orthorhombic intermetallic YScPdGa (Amm2, orthorhombic) was studied in r2SCAN, where its V/N equals 21.1 A^3/atom. Within r2SCAN, the Mössbauer signal from 193Ir nuclei in monoclinic scandium iridium germanide (Sc2IrGe) (P21/m, monoclinic) is found to have a δ(Ir) relative to metallic Ir of 1.58 mm/s.